Crystal & Symmetry & System & Method & Remark & Formation energy [eV/atom] \\
\hline
LuWF6 & Fm-3m, No. 225 & - & PBEsol & - & -2.8 \\
K3AlP2 & C2/c, No. 15 & - & MACE-MPA-0+D3(BJ) (machine-learned potential) & doubtful: it relaxed to a cell whose proportions differ from the given one's by over 8% & -0.3 \\
NbGe7C8 & P3m1, No. 156 & - & r2SCAN & - & 0.3 \\
Ru2BC & P-6m2, No. 187 & - & vdW-DF-cx & doubtful: it includes the strain energy of another functional's geometry & 0.1 \\
GdLu5N6 & C2/m & - & r2SCAN & - & -2.0 \\
AgAsSeS & R3m, No. 160 & - & r2SCAN & - & -0.1 \\
Y4Au3Sb & I4/mmm, No. 139 & - & r2SCAN & - & -0.9 \\
In5GaSb5As & P3m1, No. 156 & - & PBEsol+D3 & - & -0.1 \\
Ba2AuO2Br & R-3m, No. 166 & - & SevenNet-0 (machine-learned potential) & - & -2.1 \\
CdAl2SnO6 & P-3m1, No. 164 & - & rev-vdW-DF2 & - & -2.2 \\
La2Ag3AlSn4 & P-4m2 & - & r2SCAN & - & -0.4 \\
magnesium orthogermanate (Mg2GeO4) & I-42d, No. 122 & - & r2SCAN & - & -2.5 \\
ordered In0.75Al0.25As0.5Sb0.5 & P3m1, No. 156 & - & MACE-MPA-0 (machine-learned potential) & - & -0.2 \\
Cr2Ru5Rh5 & P4mm, No. 99 & P4mm order with 62% unlike pairs & rVV10 & doubtful: it includes the strain energy of another functional's geometry & 0.1 \\
CrPd5P & P4/mmm, No. 123 & - & PBEsol & - & -0.3 \\
MoAg & Pmma, No. 51 & - & HSE06 & doubtful: it includes the strain energy of another functional's geometry & 0.6 \\
Sr4Pd2Au & R-3m, No. 166 & R-3m order with 50% unlike pairs & PBEsol & - & -0.5 \\
Sr2UPbO6 & Fm-3m, No. 225 & - & r2SCAN & - & -2.7 \\
ordered GeSe0.75Te0.25 & R3m, No. 160 & - & PBEsol & - & 0.0 \\
Ni2AgAuSe8 & C2/m & - & PET-OMat-S (machine-learned potential) & - & -0.1 \\
ordered Hf3Al0.5Ga0.5N & Amm2, No. 38 & - & LDA & doubtful: it includes the strain energy of another functional's geometry & -1.3 \\
LaOs2Cd2C & P4/mmm, No. 123 & - & PET-OMAD-S (machine-learned potential) & - & 0.1 \\
Ga3B3N4As2 & Amm2, No. 38 & - & vdW-DF-cx & doubtful: it includes the strain energy of another functional's geometry & 0.0 \\
ordered Sc0.5Ga0.5N & Cm, No. 8 & - & r2SCAN & - & -1.2 \\